Within r2SCAN, an In atom (bonded to 5 O; 3.67 Å from the defect) at interstitial H (charge +1; as a hydroxyl; nearest metals Zn at 2.4 Å, In at 2.5 Å, In at 2.7 Å, In at 2.7 Å and Zn at 3.6 Å) in low-density amorphous InGaZnO4 (5.24 g/cm³) (remark: such values missed their lab check, which had only other elements; a learned potential made the glass) is found to have a ¹¹⁵In NMR quadrupolar coupling parameter C_Q of 307 MHz and an EFG asymmetry parameter η of 0.60.